compound; case; functional; remark; result
amorphous InGaZnO4; "Zn atom (bonded to 3 O and 1 H; to 4 O without the defect; 1.73 Å from the defect) at interstitial H (charge -1; as H on metal; nearest metals Zn at 1.7 Å, Zn at 1.7 Å, Ga at 2.2 Å, In at 2.8 Å and In at 3.0 Å)"; LAK on r2SCAN geometries; "such values missed their lab check; a learned potential made the glass; usually not the lowest form at this charge"; quadrupole coupling C_Q of ⁶⁷Zn 16.8 MHz
amorphous mixed oxide of indium, gallium and zinc in the atomic proportions 1:1:4; "Zn atom (bonded to 4 O; 3.26 Å from the defect) at interstitial H (charge -1; as a hydroxyl; nearest metals Zn at 2.2 Å, Zn at 2.7 Å, In at 2.7 Å, Zn at 2.7 Å and Zn at 2.8 Å)"; r²SCAN; "such values missed their lab check; a learned potential made the glass; it may ionize in a larger cell; metals trap two of the electrons, and in HSE06 such forms are almost never as stable as charge +1"; "quadrupole coupling C_Q of ⁶⁷Zn -10.7 MHz; field-gradient asymmetry η 0.60"
amorphous mixed oxide of indium, gallium and zinc in the atomic proportions 3:1:2; "Zn atom (bonded to 4 O; 3.47 Å from the defect) at an O vacancy holding one H (charge +1; as H on metal; the missing O was bonded to 2 In and 2 Zn; nearest metals Zn at 1.8 Å, In at 2.1 Å, In at 2.5 Å, Zn at 2.6 Å and In at 3.1 Å)"; r²SCAN; "such values missed their lab check; a learned potential made the glass"; "quadrupole coupling C_Q of ⁶⁷Zn 23.7 MHz; field-gradient asymmetry η 0.85"
amorphous mixed oxide of indium, gallium and zinc in the atomic proportions 2:2:1; "Zn atom (bonded to 4 O; 3.65 Å from the defect) at interstitial H (charge -1; as H on metal; nearest metals Zn at 1.6 Å, In at 2.1 Å, Ga at 2.7 Å, In at 2.8 Å and In at 3.3 Å)"; LAK on r2SCAN geometries; "such values missed their lab check; a learned potential made the glass; usually not the lowest form at this charge; includes a lasting rearrangement of the glass"; quadrupole coupling C_Q of ⁶⁷Zn -16.2 MHz
amorphous mixed oxide of indium, gallium and zinc in the atomic proportions 5:1:6; "Zn atom (neighbours O at 1.97, 1.98 and 2.00 Å; H at 1.66 Å; nearest metal Zn at 2.99 Å; 1.66 Å from the defect) at interstitial H (charge -1; as H on metal; nearest metals Zn at 1.7 Å, Zn at 1.7 Å, Ga at 2.8 Å, Zn at 3.0 Å and In at 3.1 Å)"; LAK on r2SCAN geometries; "such values missed their lab check; a learned potential made the glass; usually not the lowest form at this charge"; "quadrupole coupling C_Q of ⁶⁷Zn 19.0 MHz; field-gradient asymmetry η 0.61"
amorphous indium zinc oxide with an atomic In:Zn ratio of 1:3; Zn atom (bonded to 4 O at 1.92 to 2.06 Å), quenched sample no. 1, free of defects; HSE06 on r2SCAN geometries; "such values missed their lab check; a learned potential made the glass"; quadrupole coupling C_Q of ⁶⁷Zn 15.0 MHz
amorphous indium zinc oxide with an atomic In:Zn ratio of 1:5; Zn atom (bonded to 5 O at 2.03 to 2.12 Å), quenched sample no. 1, free of defects; r²SCAN; "such values missed their lab check; a learned potential made the glass"; "quadrupole coupling C_Q of ⁶⁷Zn 10.2 MHz; field-gradient asymmetry η 0.58"
amorphous mixed oxide of indium, gallium and zinc in the atomic proportions 4:2:3; "Zn atom (bonded to 4 O; 3.94 Å from the defect) at an O vacancy (charge 0; the missing O was bonded to 2 In and 2 Ga; nearest metals Ga at 1.5 Å, Ga at 1.9 Å, In at 2.4 Å, In at 2.5 Å and Zn at 3.5 Å)"; r²SCAN; "such values missed their lab check; a learned potential made the glass; it may ionize in a larger cell"; "quadrupole coupling C_Q of ⁶⁷Zn 21.8 MHz; field-gradient asymmetry η 0.63"
amorphous mixed oxide of indium, gallium and zinc in the atomic proportions 1:2:1; Zn atom (bonded to 4 O at 1.92 to 2.08 Å), quenched sample no. 4, free of defects; r2SCAN with semicore states; "such values missed their lab check; a learned potential made the glass"; quadrupole coupling C_Q of ⁶⁷Zn -17.0 MHz
amorphous In-Ga-Zn oxide (In:Ga:Zn = 2:1:2); "Zn atom (bonded to 4 O; 3.48 Å from the defect) at an O vacancy holding one H (charge +1; as H on metal; the missing O was bonded to 3 In; nearest metals In at 2.1 Å, In at 2.1 Å, In at 2.6 Å, In at 3.3 Å and Zn at 3.5 Å)"; HSE06 on r2SCAN geometries; "such values missed their lab check; a learned potential made the glass"; quadrupole coupling C_Q of ⁶⁷Zn 24.1 MHz
amorphous In-Ga-Zn oxide (In:Ga:Zn = 5:1:3); "Zn atom (bonded to 4 O; 2.75 Å from the defect) at an O vacancy holding one H (charge -1; as H on metal; the missing O was bonded to 1 Ga and 2 Zn; nearest metals Zn at 2.0 Å, Zn at 2.0 Å, Ga at 2.1 Å, In at 2.6 Å and Ga at 3.3 Å)"; r²SCAN; "such values missed their lab check; a learned potential made the glass; metals trap two of the electrons, and in HSE06 such forms are almost never as stable as charge +1"; "quadrupole coupling C_Q of ⁶⁷Zn 38.5 MHz; field-gradient asymmetry η 0.46"
amorphous mixed oxide of indium, gallium and zinc in the atomic proportions 2:1:1; "Zn atom (bonded to 4 O; 3.88 Å from the defect) at an O vacancy (charge +2; the missing O was bonded to 1 In, 2 Ga and 1 Zn; nearest metals Ga at 2.1 Å, Ga at 2.2 Å, In at 2.7 Å, Ga at 3.0 Å and Zn at 3.1 Å)"; HSE06 on r2SCAN geometries; "such values missed their lab check; a learned potential made the glass; includes a lasting rearrangement of the glass"; quadrupole coupling C_Q of ⁶⁷Zn 20.4 MHz